Computed values

low-density a-InGaZnO4 model with ρ = 5.24 g·cm⁻³, Ga atom (neighbours O at 1.82, 1.84 and 1.90 Å; H at 1.56 Å; nearest metal Zn at 3.09 Å; 1.56 Å from the defect) at interstitial H (charge -1; as H on metal; nearest metals Ga at 1.6 Å, Zn at 3.1 Å, Zn at 3.2 Å, Ga at 3.2 Å and Zn at 3.3 Å); r2SCAN (remark: such values missed their lab check; a learned potential made the glass; usually not the lowest form at this charge; the sign means little, as η is near 1); ⁷¹Ga C_Q -23.6 MHz; asymmetry parameter of the nuclear quadrupole interaction 0.99